{"compound": "CsSrCl3", "space_group": "Cmcm", "method": "r2SCAN+rVV10", "density [g/cm³]": 3.27, "energy above competing phases [meV/atom]": 24, "cohesive energy [eV/atom]": 4.02}